Calculated properties

With HISS, we obtain for a substitutional Mn impurity at the Nb site in Ge2 Nb1 [P3_212, #153] (1 of 9 replaced) (remark: doubtful) a net spin magnetic moment per cell of 3.978 μ_B.